DFT results

Within HSE06, C on Ga's site with added H near the interface of Al2O3 on GaN(0001) (1.3 Å from the Al2O3/Ga-face GaN(0001) interface (interface 1), on the GaN side) (remark: one site in one model; not checked against measurements) is found to have a H trapping energy relative to the H interstitial 5.1 Å into GaN (positive = bound), EF = EC of GaN of 3.49 eV.